Calculated properties

formula, case, theory, minimum adsorbate–surface O–Mo distance [Å]
O* on Mo(110) with 10.7 pre-adsorbed CO* per nm², cell cross-section 1.12 nm^2, rev-vdW-DF2, 2.02